Computed values

With SG4, we obtain for a thin film exposing the (110) face of MoPtPd (slab thickness of about 11 Å, indexed in the ordered cell, Pd atoms nearest the surface replaced with Au) a work function of 5.2 eV.

Calculations on the (100) surface of HfRuPtSi2 [I-4m2] (3.9 Å film) with PBEsol yield a work function of 4.7 eV.